rhombohedral Ge2Si3C3Sn2 (space group R3m); DFT (LDA) (remark: doubtful); density of states N(E) averaged over approximately EF ± 0.2 eV: 0.150 states/eV per atom